First-principles data

Calculations on [GeF₃(OH)(H₂O)₂] in aqueous solution (singlet with an octahedral ligand arrangement) with B3LYP-D4/C-PCM with no outer waters yield a shortest bond length from Ge to F of 1.790 Å, a longest bond length from Ge to F of 1.805 Å, a bond length from Ge to hydroxide of 1.801 Å, a shortest bond length from Ge to water of 2.063 Å and a longest bond length from Ge to water of 2.072 Å.